Task: estimate the HSE06 result for Ag3SbSe3 (R3c).
Answer: theoretical band gap Eg 1.11 eV

Task: estimate the r2SCAN result for Mg3Pd (P63/mmc).
Answer: theoretical band gap Eg 0.00 eV

Task: estimate the r²SCANh result for SrMg7Al16Ge8N32 (I-42m).
Answer: theoretical band gap Eg 4.25 eV

Task: estimate the r2SCAN result for La3IrCd3 (Fd-3m).
Answer: theoretical band gap Eg 0.00 eV

Q: What does r2SCAN give for MgPt5Ge (P4/mmm)?
A: The theoretical band gap Eg is 0.00 eV.

Q: What does r2SCAN give for LuBi2O4Br (P4/mmm)?
A: The theoretical band gap Eg is 1.90 eV.

Task: estimate the r2SCAN result for CsCdP (P4/nmm).
Answer: theoretical band gap Eg 0.70 eV

As measured, Zn2TiO4 (cubic inverse spinel, Fd-3m) has an optical gap of 3.56 eV (direct Tauc plot, phase assigned within multiphase powder, diffuse reflectance Tauc plot).
Q: What does GW (G0W0@r²SCAN) give for ordered inverse spinel zinc orthotitanate (start: r²SCAN)?
A: The theoretical band gap Eg is 4.62 eV.

Q: What does HSE06+D3 give for Ga4GeSb2Se (I-42m)?
A: The theoretical band gap Eg is 0.80 eV.

Task: estimate the HSE06 result for Cu2ZrSe2S (C2/m).
Answer: theoretical band gap Eg 1.19 eV

Task: estimate the HSE06 result for Ba4Bi2O (I4mm).
Answer: theoretical band gap Eg 1.11 eV

Q: What does HSE06 give for Ag2MgSiSe4 (I-4)?
A: The theoretical band gap Eg is 2.15 eV.

Task: estimate the HSE06 result for MgBeSi2P4 (I-4).
Answer: theoretical band gap Eg 1.97 eV

Task: estimate the HSE06 result for CeSiO4 (I41/amd).
Answer: theoretical band gap Eg 3.19 eV

Q: What does r2SCAN give for Co14Ni (P42/mnm) (treated as non-magnetic)?
A: The theoretical band gap Eg is 0.00 eV.

Q: What does r2SCAN give for MgScSe2 (P4/mmm) (no spin)?
A: The theoretical band gap Eg is 0.00 eV.

Task: estimate the HSE06 result for Ag4Cu8WP3S16 (Cm).
Answer: theoretical band gap Eg 0.81 eV

Task: estimate the G0W0 with spin-orbit coupling result for AlGeTe3 (P-31m).
Answer: theoretical band gap Eg 1.66 eV

Q: What does G0W0 with spin-orbit coupling give for BiInTeO6 (P-31c)?
A: The theoretical band gap Eg is 3.51 eV.

Task: estimate the r²SCAN+rVV10 result for Ag2PbSe2S (Cmc21) (remark: without spin-orbit coupling).
Answer: theoretical band gap Eg 0.00 eV

Q: What does r²SCAN+rVV10 give for orthorhombic lanthanum yttrium oxide?
A: The theoretical band gap Eg is 4.98 eV.

Task: estimate the r2SCAN result for Hf2ZrFe9 (R-3m).
Answer: theoretical band gap Eg 0.00 eV

Q: What does HSE06 give for Sm2C2Te (C2/c) (remark: 4f levels left out)?
A: The theoretical band gap Eg is 0.00 eV.

Task: estimate the r²SCAN+rVV10 result for Au2SbS2 (C2/m).
Answer: theoretical band gap Eg 0.77 eV

Q: What does HSE06 give for Rb5DyO4 (Pbca) (remark: 4f levels left out)?
A: The theoretical band gap Eg is 3.14 eV.

Q: What does HSE06 give for Zr2MoO6 (P-1)?
A: The theoretical band gap Eg is 1.85 eV.

Experiment gives BaTiO3 (perovskite) a band gap of 3.4 eV (thermal gap (electron-hole ionisation enthalpy), extrapolated to 0 K).
Task: estimate the HSE06 result for hexagonal BaTiO3 (P63/mmc).
Answer: theoretical band gap Eg 3.33 eV

Q: What does HSE06 give for Ho4OsTe (Pnma) (remark: 4f levels left out)?
A: The theoretical band gap Eg is 0.00 eV.

Task: estimate the HSE06 result for barium nickel tantalate (P-3m1).
Answer: theoretical band gap Eg 4.93 eV

Q: What does r²SCAN+rVV10 give for Na2Ni(C3H2O3N3)4·6H2O (P-1)?
A: The theoretical band gap Eg is 2.31 eV.

Task: estimate the r²SCAN+U result for Ba3VO5 (P4/ncc).
Answer: theoretical band gap Eg 1.02 eV

Q: What does r²SCAN+rVV10 give for ordered ScSe0.25S0.75 (Cmmm)?
A: The theoretical band gap Eg is 0.00 eV.